According to rev-vdW-DF2, the reaction Mo(CH2CHCH2)Cp(CO)2* → Mo(CH2CHCH)Cp(CO)2* + H* on Mo(110) precovered with 11.4 O per nm² (1.75 nm² cell) (remark: this method missed its lab check on clean surfaces' barriers; the layer has a lower arrangement that the search missed; the layer rearranges into a higher form than its reference, and a lower one may exist) has a transition-state energy relative to the gas-phase reactant of -1.16 eV and an ETS(covered) − ETS(clean), both relative to the gas phase of 3.23 eV.